First-principles data

Compound & Space group & Case & Theory & Remark & Result \\
\hline
(1̄11) surface of β-ZrF₄ & - & ligand transfer F* + AlCl(CH3)2 → Cl* + AlF(CH3)2, which hands Cl to a top Zr atom (originally bonded to 6 F), cell area 1.80 nm² & transition-state theory on HSE06-D3(BJ)//r2SCAN+rVV10 & r2SCAN+rVV10 missed its lab check on barriers; a barrierless path may exist; a higher saddle may lie on the way; a lower path may exist; the products lie above the transition state & log10 of the rate per empty site in s⁻¹ for gas-phase reactant at 1 Torr crossing the barrier at 350 °C 4.3; log10(k/s⁻¹) from the adsorbed state at 150 °C 4.3; log10(k/s⁻¹) from the adsorbed state at 250 °C 6.0; log10(k/s⁻¹) from the adsorbed state at 350 °C 7.2 \\
β-gallium sesquioxide & - & pair made of the oxygen vacancy and a sulfur-for-oxygen substitution, O sites: CN = 3 to Ga, d_avg = 1.91 Å, and CN = 3 to Ga, d_avg = 1.91 Å, M = 0 μB (q = +2), 1 μB (q = +1), metastable at q = +2 & DD-r2SCAN & one charge is never the lowest (negative U); such values missed their lab check & vertical photoionisation energy for electron release from charge state +1 3.10 eV \\
the gas-phase dissociative ionization e⁻ + GaMe2(NEtMe) → GaMe(NEtMe) + CH3⁺ + 2 e⁻ & - & - & CCSD(T)//ωB97X-D3(BJ) & not checked against measurements & minimum energy thermochemically required for the reaction at 0 K 13.13 eV \\
H atom transfer from adsorbed CHNH₂ to the Al-terminated Ni₂Al₃(101̄1) surface, leaving CNH₂* & - & - & RPBE//rev-vdW-DF2 & not checked against measurements & reaction energy with each species adsorbed separately 0.17 eV \\
wurtzite aluminium nitride & No. 186 & phosphorus-for-aluminum substitution, total magnetization (μB): 1 for q = +1, 0 for q = 0, metastable minimum for q = 0 & DD-r2SCAN & one charge is never the lowest (negative U); one vibration describes it poorly; such values missed their lab check & mean number of phonons emitted (Huang–Rhys factor) on relaxing in charge state +1 from the charge 0 geometry 39; effective phonon energy ħΩ in charge state +1, along the +1/0 configuration coordinate 52 meV; mean number of phonons emitted (Huang–Rhys factor) on relaxing in charge state 0 from the charge +1 geometry 51; effective phonon energy ħΩ in charge state 0, along the +1/0 configuration coordinate 45 meV; full width at half maximum of the emission band at 0 K for hole capture at charge 0 0.55 eV \\
P42/nmc tetragonal ZrO₂ containing 6.25% tin on the metal sites & - & film constrained in plane to the (111) net of the polar phase, biaxially strained by -2%, own lowest-energy orientation, alloy modeled by one Zr₃₀Sn₂O₆₄ SQS & r²SCAN & not checked against measurements; the tetragonal cell is distorted, and is tetragonal only on average & ε_∞ (mean) 4.88 \\
non-crystalline Si₂N₂O with surface densities of 1.7 NH₂, 3.4 OH and 3.4 NH per nm², after adsorbing 6.8 HCl per nm² & - & removal of one surface atom as H2O(g), cell area 1.18 nm² & r2SCAN+rVV10 & not checked against measurements; a rebuilt layer, which a real surface needn't reach; an upper bound; one patch of a glass that a learned potential made; the starting surface has a lower form & E_removal (easiest site found, any ligands from the surface) 1.63 eV \\
intermediate 1 for Si-N scission in SiF₃-NHSiH₃ (Si3N4 cluster model) by aqueous OH⁻ & - & 6 further explicit waters, etchant at 1 mol/L, associative path; at this point: adduct & B3LYP-D4/C-PCM & - & length of the Si–N bond to the leaving group 1.742 Å; interatomic distance between Si and O in the new bond 1.667 Å; entering group–reaction centre–leaving group bond angle 125 ° \\
the reaction TiCpCl3* → Ti(cyclo[CCHCHCHCH])Cl3* + H* on Al-terminated γ-TiAl(110) precovered with 7.3 Cl per nm² & - & 1.37 nm² cell & rev-vdW-DF2 & the surface itself rearranges; counts from the reactant's rearranged layer; the top may be too high, as its layer is in a higher form than the reactant's; the search may have missed a lower arrangement of the layer; may include a further rebuilding of the surface; the layer is metastable & C-H separation at the saddle point for the dissociating bond 1.41 Å; rigid-slab imaginary frequency at the first-order saddle point, given as a positive number 1110 cm^-1; net charge on the adsorbate at the saddle point (Bader partitioning) -1.49 e; ZPE correction to the forward barrier -0.20 eV \\
amorphous phase of In-Ga-Zn-O with 5:1:6 cation stoichiometry & - & O atom (bonded to 2 In and 2 Zn; 3.91 Å from the defect) at interstitial H (charge -1; as H on metal; nearest metals Zn at 1.6 Å, In at 2.0 Å, In at 3.3 Å, In at 3.3 Å and Zn at 3.4 Å) & HSE06 on r2SCAN geometries & such values missed their lab check; a learned potential made the glass; usually not the lowest form at this charge & ¹⁷O quadrupole coupling constant (C_Q) 5.31 MHz \\
outward hopping of S at the Si termination of TaSi₂(101̄2) & - & 1.0 S/nm², most stable site at 2.15–4.3 Å depth → most stable site at depth ≤ 2.15 Å & RPBE on rescaled rev-vdW-DF2 geometries & not checked against measurements; a host atom moved far off its site; metastable, as a structure with a displaced host atom lies over 1 eV lower; the saddle leads to a state with a displaced host atom; not the effective barrier, as the route passes a lower minimum that would trap the atom & E_TS − E_IS without zero-point energy 0.09 eV \\
gaseous SiClBr3 & - & name: tribromochlorosilane & binary-encounter-Bethe (BEB) theory on G0W0 levels//ωB97X-D3(BJ) & not checked against measurements & total electron-impact ionization cross section Q_ion(100 eV) 17.2 Å²; total electron-impact ionization cross section Q_ion(200 eV) 12.9 Å²; total electron-impact ionization cross section Q_ion(500 eV) 7.19 Å²; total electron-impact ionization cross section Q_ion(1000 eV) 4.26 Å² \\
HF-modified H:Si(100)-(2×1) (3.4 added HF/nm², originally one H per dimer atom) & - & recoil ejection of H from the surface, hydrogen at a depth of 1.92 Å from the slab's highest atom, attached through 1 H–Si bond, recoiling perpendicularly outward, 0 K, 1.18 nm² cell & r2SCAN molecular dynamics & this method missed its lab check on differences between elements' cohesive energies; from the kinematics of one elastic head-on hit from behind, so not a sputtering threshold & min. He ion impact energy for threshold recoil 5.62 eV; min. Ne ion impact energy for threshold recoil 19.9 eV; min. Ar ion impact energy for threshold recoil 37.6 eV; min. Kr ion impact energy for threshold recoil 76.9 eV; min. Xe ion impact energy for threshold recoil 119 eV; electron beam energy at the knock-on threshold 1.66 keV \\
Hf₀.₅Zr₀.₅O₂:Si,Ce (6.25 and 6.25 cat%, respectively) in the monoclinic P21/c phase & - & no applied stress, one SQS realization with cell contents Hf₁₄Zr₁₄Si₂Ce₂O₆₄ & r2SCAN+rVV10 & the monoclinic phase is strongly distorted & mean BEC of Si 3.92 e; mean BEC of Hf 5.14 e; mean BEC of Zr 5.26 e; mean BEC of Ce 5.48 e; mean BEC of O -2.57 e \\
α-quartz GeO2 & P3121 & interstitial H, net spin 1 μB at charge 0 and 0 μB at charge -1 & HSE06 & one charge is never the lowest (negative U); such energies were too low in their lab check & vertical photoionisation energy for electron release from charge state -1 3.77 eV; vertical emission energy for radiative hole capture at charge state -1 1.81 eV \\
Q³ α-cristobalite SiO₂(101) surface (4.9 SiOH nm⁻²) & - & band of the bend of OH bonded to Al (mixed with the motion of the slab's own bonds; the lower in wavenumber of 2 such; one mode per cell) at the reacting site before the step Al-O-H* + Hf(NMe2)4 → Al-O-Hf(NMe2)3* + HNMe2 (earlier: AlMe3 monomer binds at O-H and loses Me as CH4, then H2O replaces the grafted group's Me with OH, releasing CH4 (twice)), simulation cell of 1.6 nm² & PBEsol & not checked against measurements; less sure, as it couples to atoms that were held & infrared band strength per cell for out-of-plane polarisation 1.6 km/mol \\
amorphous In-Ga oxide (In:Ga = 2:1) & - & In atom (bonded to 5 O and 1 H; to 6 O without the defect; 1.97 Å from the defect) at an O vacancy holding one H (charge +1; as H on metal; the missing O was bonded to 4 In; nearest metals In at 2.2 Å, In at 2.2 Å, In at 2.5 Å, In at 2.6 Å and Ga at 3.6 Å) & r²SCAN & such values missed their lab check, which had only other elements; a learned potential made the glass & ¹¹⁵In C_Q -95 MHz; asymmetry parameter of the nuclear quadrupole interaction 0.64 \\
the reaction CHNH* → CH* + NH* on Al/Cu-terminated η2-CuAl(001) (axes b < c < a) & - & - & harmonic transition-state theory on RPBE//rev-vdW-DF2 & - & log10(k_f/s⁻¹) at 200 °C -4.2; log10(k_f/s⁻¹) at 300 °C -1.1; log10(k_f/s⁻¹) at 400 °C 1.1; log10(k_rev/s⁻¹) at 300 °C, per site at unit coverages -0.1 \\
interstitial O near the interface of Al2O3 on Ga-terminated GaAs(001) & - & 0.5 Å into the GaAs from interface 2, the lower cation-terminated (001) face of GaAs against Al2O3, bonded to 1 As + 1 Ga at charge 0, bonded to 1 Al + 2 Ga at charge -2 & HISS & one site in one model; one charge is only metastable; its depth differs with its charge; the same calculation in HSE06 missed its lab check & (0/-1) charge transition level above the VBM of GaAs 2.08 eV \\
wet-etch step in which HF in water breaks the Si-Ge bond of the SiGe cluster model Si(GeH₃)(OH)₂-GeH₃ & - & +1 explicit H2O, [etchant] = 1 M, associative route & ωB97M-V/SMD//B3LYP-D4 & this method missed its lab check; ωB97M-V's barriers for Ge and SiGe are far above those from measured etch rates & gas-phase ΔE_el part of the activation Gibbs energy at 25 °C 22.8 kJ/mol; continuum solvation term of the activation Gibbs energy ΔG‡ at 25 °C 1.4 kJ/mol; zero-point vibrational energy (ZPVE) contribution to the Gibbs energy of activation at 25 °C 7.3 kJ/mol; thermal contribution to the activation enthalpy (excluding zero-point energy) at 25 °C -2.8 kJ/mol; −TΔS‡ at 25 °C 49.9 kJ/mol \\
Si₂Cl₆* → SiCl₂SiCl₃* + Cl* on the Si-terminated CoSi₂(111) surface with 3.4 acac/nm² preadsorbed & - & 1.49 nm² cell, acac: acetylacetonate & r2SCAN+rVV10//rev-vdW-DF2 & the same calculation in rev-vdW-DF2 missed its lab check on clean surfaces' barriers; the surface itself rearranges; the layer rearranges into a lower form than its reference; the layer has a lower arrangement that the search missed; counts from the reactant's rearranged layer; the top may be too high, as its layer is in a higher form than the reactant's; the barrier may be too low, as DFT didn't follow the whole path & activation energy from the adsorbed reactant 2.00 eV \\
gold (Au) & No. 225 & freestanding 0.71-nm-thick (111)-oriented thin film, thickness: 3 atomic layers, top-side adsorbate: ordered H at 6.8 atoms/nm², temperature: 300 K, transport direction: [12̄1] & RPBE on rescaled r2SCAN geometries & not checked against measurements & ballistic Landauer conductance per width 6.11 G₀/nm; Sharvin conductance per unit area 0.651 ×10¹⁵ S/m²; (G_bal/A)/(G_bal/A)_bulk 0.779; conductivity normalised by its bulk value at the same constant τ 0.586; fraction of the adsorbate-free film's ballistic conductance along the same lattice direction 0.751 \\
bare Ge(001)-2×1 & - & band of the Si-H stretch of SiH bonded to two Cl and Ge (one mode per cell) at the reacting site after the step SiH2Cl2(g) → SiHCl2* + H* (at the two atoms of one dimer (bare Ge and bare Ge)), simulation cell of 2.6 nm² & r2SCAN+rVV10 & the product may have lower forms & mean length of the bonds involved in the stretch 1.481 Å; axial component of the bond's Cartesian interatomic force constant 17.0 eV/Å² \\
monoclinic hafnium(IV) oxide & - & pair made of a zirconium-for-hafnium substitution and a strontium-for-hafnium substitution, charge -1, spin 1/2, about C1 symmetry, nucleus: O with 2 Hf at 2.03 to 2.10 Å, 1 O at 2.09 Å and 1 Sr at 2.37 Å, with the most spin & HSE06 & - & smallest-magnitude principal value of the ¹⁷O hyperfine tensor 37.6 MHz; principal component of A(¹⁷O) with the second-largest magnitude 39.4 MHz; ¹⁷O principal hyperfine coupling constant (largest in magnitude) -237 MHz; core contribution to the ¹⁷O Fermi contact term 79.0 MHz \\
gas-phase dissociative electron attachment e⁻ + NbHEt4 → NbEt4⁻ (rearranged) + H & - & - & PBE0-D3(BJ)//ωB97X-D3(BJ) & not checked against measurements & minimum energy thermochemically required for the reaction at 0 K 1.53 eV \\
Mo3Al & Pm-3n & Zn migration by the vacancy mechanism, on Mo's site, paired with a vacancy of Mo, rich limits set by the pure elements or spontaneous vacancies, ignoring other compounds & RPBE on r2SCAN geometries & the same calculation in r2SCAN missed its lab check; an upper bound; diffusion in real samples may be far faster & activation energy for diffusion including vacancy formation in the molybdenum-rich limit 5.42 eV; activation energy for diffusion including vacancy formation in the aluminum-rich limit 5.11 eV \\
orthorhombic (Pca2_1) Hf₀.₅Zr₀.₅O₂(001) ferroelectric capacitor with Ti-terminated TiN(111) electrodes at zero bias & - & 8 cation planes thick, ordered alloy, rock-salt TiN strained to fit the film, abrupt single-domain model, polarization counted from cubic fluorite, polarized from bottom to top, with one added O atom between cation planes 7 and 8 from the bottom, one per 79 Å², neutral cell & LDA on r2SCAN+rVV10 geometries & not checked against measurements; the added atom left the layer that it was put in; the film became distorted at an interface & E_f of the added O vs. O₂ at 0 K (uncorrected) -4.73 eV \\
Ga7AlAs8 & F-43m & F on As's site, an ordered alloy, on the 16e site with 1 Al + 3 Ga neighbours at a mean 2.45 Å & r2SCAN with HSE06 band edges & such peaks were too low in GaN & vertical emission energy for radiative electron capture by the +2 state 0.48 eV \\
P63mc phase of AlN incorporating 1.3×10²¹ Y atoms per cm³ in place of 2.78% of its Al atoms & - & non-SOC calculation, ordered array of neutral impurities, host at its undoped r2SCAN lattice constants & r²SCAN & not checked against measurements & host-band free-carrier count per dopant 0.00 \\
hydroxylated monoclinic ZrO₂(1̄11) (bridging OH density 4.5 nm⁻²) & - & band of the Zr-O stretch of O bonded to Hf and Zr (mixed with the antisymmetric Zr-O stretch of O bonded to Hf and three Zr; the lower in wavenumber of 2 such; one mode per cell) at the reacting site after the step O-H* + O-HfCl3* → (O)2HfCl2* + HCl (earlier: HfCl4 binds at O-H and loses Cl as HCl), simulation cell of 1.3 nm² & r2SCAN+rVV10 & the product may have lower forms & mean length of the bonds involved in the stretch 1.944 Å; axial component of the bond's Cartesian interatomic force constant 16.1 eV/Å² \\
Ge–O bond cleavage in Ge(OH)₃-OGe(OH)₃ (a cluster model of GeO₂) by OH⁻ in aqueous solution & - & no extra explicit H2O, [etchant] = 1 M, associative mechanism & ωB97M-V/SMD//B3LYP-D4 & this method missed its lab check; the change with temperature is unreliable; with so few waters the barrier may be far off & Gibbs free energy barrier at 80 °C (largest rise from the reactants or any preceding minimum) 33.6 kJ/mol; log10(k_Eyring/s⁻¹) per bond at 80 °C with 1 mol/L etchant 7.9 \\
SiF2I adsorbed on Si-terminated HfSi(210) (axes b < c < a) & - & - & optB88-vdW//rev-vdW-DF2 & the same calculation in rev-vdW-DF2 missed its lab check & E_form using HF, SiH₄, HI and H₂ gases as references -4.99 eV \\